Computed values

- Na3Tl3VI8 [R-3m]: r2SCAN+U+rVV10 magnetic moment per atom 0.0 μB per atom